Simulation summary

formula  space group  case  method  remark  result
cubic Y2O3  Ia-3  Y-site Hf, on the Y site with 6 O neighbours at a mean 2.28 Å, net spin 1 μB at charge 0 and 0 μB at charge -1, in a metastable form at charge -1  DD-r²SCAN  a lower electronic state was found; such barriers missed their lab check, and real ones can be far lower  classical thermal barrier for electron capture from the 1D configuration-coordinate model, starting charge state 0 0.07 eV; Marcus electron-capture barrier, q = 0 0.07 eV
HfZrO4  Pc  O-site N, on the O site with 2 Hf + 1 Zr neighbours at a mean 2.11 Å, net spin 1 μB at charge +2 and 0 μB at charge +1, in a metastable form at charge +2  DD-r²SCAN  the host also self-traps holes; such barriers missed their lab check, and real ones can be far lower  hole capture barrier Eb (classical, CCD, initial charge state q = +1) 0.08 eV; Marcus barrier for hole capture in charge state +1 0.06 eV
baddeleyite-type HfO2  -  pair made of Hf-site In and Hf-site Lu, net spin 0 μB at charge 0 and 1 μB at charge -1  HSE06  one charge is never the lowest (negative U); the carrier changes its orbital on the way; one vibration describes it poorly; from an extrapolated curve; such barriers missed their lab check, and real ones can be far lower  classical thermal barrier for electron capture from the 1D configuration-coordinate model, starting charge state 0 0.00 eV; Marcus electron-capture barrier, q = 0 0.02 eV
rutile SnO2  P4_2/mnm  Sn-site Cd, net spin 1 μB at charge -1 and 0 μB at charge -2  HISS  the carrier changes its orbital on the way; such barriers missed their lab check, and real ones can be far lower  classical thermal barrier for electron capture from the 1D configuration-coordinate model, starting charge state -1 0.11 eV; Marcus electron-capture barrier, q = -1 0.22 eV; Marcus barrier for hole capture in charge state -2 0.10 eV
wurtzite AlN  P63mc  interstitial O, net spin 0 μB at charge 0 and 1 μB at charge -1  HISS  one charge is never the lowest (negative U); the carrier changes its orbital on the way; one vibration describes it poorly; from an extrapolated curve; such barriers missed their lab check, and real ones can be far lower  classical thermal barrier for electron capture from the 1D configuration-coordinate model, starting charge state 0 0.47 eV; Marcus electron-capture barrier, q = 0 0.25 eV; Marcus barrier for hole capture in charge state -1 0.01 eV
bixbyite In2O3  Ia-3  In-site Au, on the In site with 6 O neighbours at a mean 2.19 Å, net spin 1 μB at charge +1 and 0 μB at charge 0, in a metastable form at charge +1  HSE06  one charge is never the lowest (negative U); the host also self-traps holes; such barriers missed their lab check, and real ones can be far lower  hole capture barrier Eb (classical, CCD, initial charge state q = 0) 0.02 eV; Marcus barrier for hole capture in charge state 0 0.01 eV
Si  -  pair made of a substitutional Sb atom and a substitutional Zn atom, net spin 1 μB at charge 0 and 0 μB at charge -1  HISS  from an extrapolated curve; such barriers missed their lab check, and real ones can be far lower  classical thermal barrier for electron capture from the 1D configuration-coordinate model, starting charge state 0 0.66 eV; hole capture barrier Eb (classical, CCD, initial charge state q = -1) 0.22 eV
monoclinic Ga2O3  -  pair made of Ga-site Ca and an O vacancy, on the Ga site with 4 O neighbours at a mean 1.84 Å and the O site with 3 Ga neighbours at a mean 1.91 Å, net spin 2 μB at charge +3 and 1 μB at charge +2  r2SCAN  one charge would lose its carrier to a band; the host also self-traps holes; from an extrapolated curve; such barriers missed their lab check, and real ones can be far lower  hole capture barrier Eb (classical, CCD, initial charge state q = +2) 0.46 eV; Marcus barrier for hole capture in charge state +2 0.44 eV
β-Si3N4  -  pair made of Si-site Ge and a H interstitial defect, net spin 1 μB at charge -2 and 0 μB at charge -3, in a metastable form at charge -2  r2SCAN  it has rearranged away from the named sites; one charge is never the lowest (negative U); the pair isn't bound at some charges; such barriers missed their lab check, and real ones can be far lower  classical thermal barrier for electron capture from the 1D configuration-coordinate model, starting charge state -2 0.03 eV; Marcus electron-capture barrier, q = -2 0.02 eV; Marcus barrier for hole capture in charge state -3 1.15 eV
ZnO  -  O-site C, net spin 0 μB at charge +4 and 1 μB at charge +3  r2SCAN  the same atoms are lower as another defect; one charge is never the lowest (negative U); an unsure charge correction; such barriers missed their lab check, and real ones can be far lower  hole capture barrier Eb (classical, CCD, initial charge state q = +3) 0.14 eV
anatase TiO2  I41/amd  Ni on Ti's site, net spin 0 μB at charge 0 and 1 μB at charge -1  HISS  the same atoms are lower as another defect; the host also self-traps holes; such barriers missed their lab check, and real ones can be far lower  hole capture barrier Eb (classical, CCD, initial charge state q = -1) 0.02 eV; Marcus barrier for hole capture in charge state -1 0.01 eV
monoclinic ZrO2  P21/c  Ir on Zr's site, net spin 4 μB at charge +3 and 3 μB at charge +2  DD-r²SCAN  the spin is unsure; the host also self-traps holes; from an extrapolated curve; such barriers missed their lab check, and real ones can be far lower  hole capture barrier Eb (classical, CCD, initial charge state q = +2) 0.05 eV; Marcus barrier for hole capture in charge state +2 0.05 eV
sinoite (Si2N2O)  -  Si-site Cu, net spin 2 μB at charge -1 and 1 μB at charge -2  DD-r²SCAN  such barriers missed their lab check, and real ones can be far lower  hole capture barrier Eb (classical, CCD, initial charge state q = -2) 2.48 eV; Marcus barrier for hole capture in charge state -2 2.03 eV
zircon (ZrSiO4)  -  Si vacancy, net spin 1 μB at charge -1 and 0 μB at charge -2, in a metastable form at charge -2  HSE06  one charge is never the lowest (negative U); one vibration describes it poorly; such barriers missed their lab check, and real ones can be far lower  classical thermal barrier for electron capture from the 1D configuration-coordinate model, starting charge state -1 0.35 eV; Marcus electron-capture barrier, q = -1 0.07 eV; Marcus barrier for hole capture in charge state -2 0.42 eV
sapphire (Al2O3)  -  Al-site Ni, net spin 0 μB at charge +1 and 1 μB at charge 0  DD-r²SCAN  a lower electronic state was found; such barriers missed their lab check, and real ones can be far lower  hole capture barrier Eb (classical, CCD, initial charge state q = 0) 0.09 eV; Marcus barrier for hole capture in charge state 0 0.07 eV
GaN  -  pair made of Ga-site Al and a N vacancy, net spin 0 μB at charge +3 and 1 μB at charge +2  HSE06  one charge is never the lowest (negative U); the pair isn't bound at some charges; from an extrapolated curve; such barriers missed their lab check, and real ones can be far lower  classical thermal barrier for electron capture from the 1D configuration-coordinate model, starting charge state +3 0.74 eV
low quartz (SiO2)  -  pair made of Si-site Zr and a Li interstitial defect, net spin 1 μB at charge 0 and 0 μB at charge -1  HISS  a lower electronic state was found; one vibration describes it poorly; such barriers missed their lab check, and real ones can be far lower  classical thermal barrier for electron capture from the 1D configuration-coordinate model, starting charge state 0 0.66 eV; Marcus electron-capture barrier, q = 0 0.20 eV; Marcus barrier for hole capture in charge state -1 1.23 eV
4H-SiC  P63mc  Ge on Si's site next to interstitial H, on the quasi-cubic site of Si, net spin 0 μB at charge +1 and 1 μB at charge 0, in a metastable form at charge +1  DD-r²SCAN  one charge is never the lowest (negative U); one vibration describes it poorly; from an extrapolated curve; such barriers missed their lab check, and real ones can be far lower  classical thermal barrier for electron capture from the 1D configuration-coordinate model, starting charge state +1 0.13 eV; Marcus electron-capture barrier, q = +1 0.14 eV; Marcus barrier for hole capture in charge state 0 0.01 eV
diamond-cubic Ge  Fd-3m  N on Ge's site next to interstitial O, net spin 0 μB at charge +1 and 1 μB at charge 0  HSE06  such barriers missed their lab check, and real ones can be far lower  hole capture barrier Eb (classical, CCD, initial charge state q = 0) 0.04 eV
rhombohedral perovskite LaAlO3  -  Al-site Sc, net spin 1 μB at charge +1 and 0 μB at charge 0  HSE06  such barriers missed their lab check, and real ones can be far lower  classical thermal barrier for electron capture from the 1D configuration-coordinate model, starting charge state +1 2.41 eV
MgO  Fm-3m  Zn on Mg's site, net spin 1 μB at charge +1 and 0 μB at charge 0  r2SCAN  one charge would lose its carrier to a band; from an extrapolated curve; such barriers missed their lab check, and real ones can be far lower  hole capture barrier Eb (classical, CCD, initial charge state q = 0) 0.21 eV; Marcus barrier for hole capture in charge state 0 0.22 eV
ZnTe  -  Zn-site Sc, net spin 0 μB at charge +1 and 1 μB at charge 0  HSE06  such barriers missed their lab check, and real ones can be far lower  classical thermal barrier for electron capture from the 1D configuration-coordinate model, starting charge state +1 0.22 eV; Marcus electron-capture barrier, q = +1 0.21 eV
zinc-blende SiGe  F-43m  Cu on Si's site, an ordered alloy, net spin 0 μB at charge -1 and 1 μB at charge -2  HSE06  the spin is unsure; such barriers missed their lab check, and real ones can be far lower  classical thermal barrier for electron capture from the 1D configuration-coordinate model, starting charge state -1 0.31 eV; Marcus electron-capture barrier, q = -1 0.28 eV; Marcus barrier for hole capture in charge state -2 1.15 eV
CdTe  -  Te vacancy, net spin 1 μB at charge +1 and 0 μB at charge 0  HISS  one charge is never the lowest (negative U); one vibration describes it poorly; such barriers missed their lab check, and real ones can be far lower  classical thermal barrier for electron capture from the 1D configuration-coordinate model, starting charge state +1 0.05 eV; Marcus electron-capture barrier, q = +1 0.00 eV; Marcus barrier for hole capture in charge state 0 0.00 eV